Simulation summary

ordered Ta0.5Nb0.5ZrTi2As2 (No. 38) by optB88-vdW (remark: doubtful: it includes the strain energy of another functional's geometry) -> formation energy -0.8 eV per atom
Sn2In7 (No. 162) by MACE-MPA-0 (machine-learned potential) -> formation energy 0.0 eV per atom
antiperovskite SnCa3O (No. 221) by optB88-vdW -> formation energy -1.9 eV per atom
C12H12N2S2 (No. 2) by DFT-LDA (remark: doubtful: it includes the strain energy of another functional's geometry) -> formation energy -0.1 eV per atom
HgZnSb (No. 186) by HSE (remark: doubtful: it includes the strain energy of another functional's geometry) -> formation energy 0.2 eV per atom
Ru3CoMn2Ca3P6 (No. 22) by r²SCAN (remark: doubtful: it includes the strain energy of another functional's geometry) -> formation energy -0.9 eV per atom
Cu2PtMn (No. 123) by r²SCAN -> formation energy -0.3 eV per atom
HfAgScSe4 (No. 74) by GGA-PBEsol -> formation energy -1.2 eV per atom
SnAl2ZnO6 (No. 146), R3 configuration, 77% heteroatomic pairs by r²SCAN -> formation energy -2.5 eV per atom
Al2AuAg7Sb (No. 8) by MACE-MPA-0 (machine-learned potential) -> formation energy -0.1 eV per atom
ScTeCl (Pmmn) by DFT-LDA -> formation energy -1.7 eV per atom
Bi8AuPt3 (No. 148) by BEEF-vdW (remark: doubtful: it includes the strain energy of another functional's geometry) -> formation energy -0.1 eV per atom
HfCs2O3 (No. 63) by GGA-PBEsol -> formation energy -2.5 eV per atom
Ru2Si (No. 225) by TPSS (remark: doubtful: it includes the strain energy of another functional's geometry) -> formation energy 0.0 eV per atom
VMnSc2O6 (No. 146) by GGA-PBEsol -> formation energy -2.8 eV per atom
HgSn4Se5 (No. 139) by GAM -> formation energy -0.2 eV per atom
MnFe4Co2Pd (P42/mmc) by MACE-MPA-0 (machine-learned potential) -> formation energy 0.1 eV per atom
SnFe2Ti (No. 123) by GGA-PBEsol -> formation energy -0.3 eV per atom
ZrSc2Zn (No. 123) by BEEF-vdW -> formation energy -0.2 eV per atom
TiMoHf2O8 (No. 21) by r²SCAN -> formation energy -3.2 eV per atom
RuCrMo2N4 (No. 156), P3m1 configuration, 4% heteroatomic pairs by PET-OMat-S (machine-learned potential) -> formation energy -0.2 eV per atom
IrCo3TaNb (No. 160) by r²SCAN (remark: doubtful) -> formation energy -0.2 eV per atom
Ti2Hf3C2N3 (No. 160) by r²SCAN (remark: doubtful: it includes the strain energy of another functional's geometry) -> formation energy -1.7 eV per atom
CrCaF6 (No. 148) by r²SCAN+rVV10 -> formation energy -3.4 eV per atom
Ag5ZrLu4 (No. 123) by PET-OMat-S (machine-learned potential) -> formation energy -0.3 eV per atom
TiMo2Se3Te3 (No. 156) by rev-vdW-DF2 -> formation energy -0.4 eV per atom
Ti3Ga7 (C2/m) by SG4 -> formation energy -0.5 eV per atom
HgMoO4 (mercuric molybdate) (No. 13) by TPSS -> formation energy -1.4 eV per atom
Al2PtEu (No. 166) by HSE -> formation energy -0.9 eV per atom
TiCr5In2 (P-4m2) by HSE (remark: doubtful: it includes the strain energy of another functional's geometry) -> formation energy 1.0 eV per atom
ZrScTi2V2Ru2 (P-4m2) by GGA-PBEsol -> formation energy -0.2 eV per atom
RuNiF6 (No. 149) by r²SCAN-L (remark: doubtful: it includes the strain energy of another functional's geometry) -> formation energy -1.9 eV per atom